r2SCAN+rVV10 shifted to the HSE06 gap run on AgAlSiSe4 (I-4, tetragonal) finished: direct absorption onset at α = 1 μm⁻¹ = 3.31 eV, theoretical absorption onset energy minus bandgap = 0.36 eV, direct absorption onset at α = 10 μm⁻¹ = 3.61 eV, linear absorption coefficient (direct transitions, 589 nm) = 0.00 per μm, maximum theoretical PV efficiency for a 0.5-micrometer-thick absorber (direct absorption only) = 1.9 %
r2SCAN run on Ba3Rh4Ge4 (I-43m, cubic) finished: wavelength of the reflectance dip = 580 nm, reflectance R(λ_dip) = 42 %
r2SCAN run on Ca2PdPt2 (C2/c, monoclinic) finished: ρ × λ (worst axis) = 39.0 ×10⁻¹⁶ Ω m²
r2SCAN run on V12FeCo3 (Pmmm) finished: average atomic basin volume of vanadium from Bader analysis = 11.0 Å^3, average atomic basin volume of iron from Bader analysis = 16.0 Å^3, average atomic basin volume of cobalt from Bader analysis = 16.1 Å^3
r2SCAN run on TiPdPtGa (I-4m2, tetragonal) finished: CIELAB lightness L* = 77, CIELAB red-green coordinate a* = -1, b* coordinate in CIELAB colour space = 1, chroma C* = 2
r2SCAN+U shifted to the HSE06 gap run on tavorite LiNi(SO4)F finished: direct absorption onset at α = 1 μm⁻¹ = 5.93 eV, theoretical absorption onset energy minus bandgap = 0.07 eV, direct absorption onset at α = 10 μm⁻¹ = 6.32 eV, linear absorption coefficient (direct transitions, 589 nm) = 0.00 per μm, maximum theoretical PV efficiency for a 0.5-micrometer-thick absorber (direct absorption only) = 0.0 %
r2SCAN run on LaIrZnAl (R3m, rhombohedral) finished: Ir–Al nearest-neighbor distance = 2.52 Å, Zn–Al nearest-neighbor distance = 2.67 Å, La–Ir nearest-neighbor distance = 2.99 Å
r2SCAN run on FeCo6 (C2/m, monoclinic) finished: volume per atom = 11.1 Å3/atom
r2SCAN shifted to the HSE06 gap run on Li4CrNbTe2O12 (P1, triclinic) finished: direct absorption onset at α = 1 μm⁻¹ = 3.38 eV, theoretical absorption onset energy minus bandgap = 0.62 eV, direct absorption onset at α = 10 μm⁻¹ = 5.00 eV, linear absorption coefficient (direct transitions, 589 nm) = 0.00 per μm, maximum theoretical PV efficiency for a 0.5-micrometer-thick absorber (direct absorption only) = 2.0 %
HSE06 run on NpCl6 (R-3, rhombohedral) finished: theoretical smallest direct gap = 2.71 eV
r2SCAN run on Hf2CoNi (Fm-3m, cubic) finished: absolute value of the spin moment μS at the Hf site (SOC included) = 0.15 μ_B, absolute value of the spin moment μS at the Co site (SOC included) = 1.39 μ_B, absolute value of the spin moment μS at the Ni site (SOC included) = 0.32 μ_B, total spin magnetic moment with spin-orbit coupling = 0.44 μB per formula unit
r2SCAN+U+rVV10 run on CaFeCl6 (C2, monoclinic) finished: mean atoms-in-molecules (AIM) charge on Ca = 1.61 e, mean atoms-in-molecules (AIM) charge on Fe = 1.66 e, mean atoms-in-molecules (AIM) charge on Cl = -0.55 e
r2SCAN+U run on PbAc2NiO6 (C2/m, monoclinic) finished: electron mass parallel to the b-axis = 0.39 m₀, conduction-band effective mass at 27° from the normal to the (001) plane = 0.46 m₀, electron m* at 7° relative to [10−1] = 0.50 m₀
r2SCAN run on YPt7Sn2P2 (I4/mmm, tetragonal) finished: Pt–P nearest-neighbor distance = 2.29 Å, Pt–Sn nearest-neighbor distance = 2.77 Å, Y–Pt nearest-neighbor distance = 2.77 Å
r2SCAN+U+rVV10 run on NaMo6Br13 (P-1, triclinic) finished: hole effective mass at 17° from the a* axis = 5.4 m₀, effective hole mass 11° away from the [011] direction = 11 m₀, hole effective mass at 24° from the b axis = 22 m₀
r2SCAN run on SrCrNiP2 (I-4m2, tetragonal) finished: C11 = 174 GPa, C12 = 43.8 GPa, C13 = 48.0 GPa, C33 = 104 GPa, C44 = 35.2 GPa, C66 = 70.3 GPa
r2SCAN+U run on Fe15O16 (C2/m, monoclinic) finished: saturation magnetisation μ_0M_s = 0.071 T
r2SCAN run on Bi3InTa4O16 (P1, triclinic) finished: Ta–O nearest-neighbor distance = 1.88 Å, In–O nearest-neighbor distance = 2.12 Å, Bi–O nearest-neighbor distance = 2.19 Å
r2SCAN+rVV10 shifted to the HSE06 gap run on Ba(C2H2O4)(C2O4)·2H2O (C2/c, monoclinic) finished: direct absorption onset at α = 1 μm⁻¹ = 5.20 eV, theoretical absorption onset energy minus bandgap = 0.12 eV, direct absorption onset at α = 10 μm⁻¹ = 5.92 eV, linear absorption coefficient (direct transitions, 589 nm) = 0.00 per μm, maximum theoretical PV efficiency for a 0.5-micrometer-thick absorber (direct absorption only) = 0.0 %
HSE06 run on Ac2Pu2O7 (Fd-3m) finished: theoretical smallest direct gap = 3.11 eV
r2SCAN run on Mg2Hf3Zn2 (Cmmm) finished: Mg–Zn nearest-neighbor distance = 2.82 Å, Hf–Zn nearest-neighbor distance = 2.92 Å, closest Hf–Hf contact distance = 3.10 Å
r2SCAN run on Zn2Ti3O8 (P63mc, hexagonal) finished: number of electrons in occupied 3d states per Zn atom = 9.9, DOS-weighted average of E − E_VBM over occupied Zn 3d states = -4.11 eV, number of electrons in occupied 3d states per Ti atom = 1.9, DOS-weighted average of E − E_VBM over occupied Ti 3d states = -3.39 eV, number of electrons in occupied 2p states per O atom = 5.0, DOS-weighted average of E − E_VBM over occupied O 2p states = -2.67 eV
r2SCAN + SOC run on CaYInCl6 (P-31c, trigonal) finished: magnitude of the valence-band spin splitting = 0.00 meV, linear spin-splitting coefficient for holes = 0.00 eV Å, conduction-band spin splitting = 0.00 meV, conduction-band spin-splitting coefficient α = 0.00 eV Å
r2SCAN+rVV10 run on CsPaTe2Cl (P21/m, monoclinic) finished: DOS-weighted average of E − E_VBM over occupied Te 5s states = -10.73 eV, number of electrons in occupied 5p states per Te atom = 4.5, DOS-weighted average of E − E_VBM over occupied Te 5p states = -2.23 eV, number of electrons in occupied 3p states per Cl atom = 5.4, DOS-weighted average of E − E_VBM over occupied Cl 3p states = -4.35 eV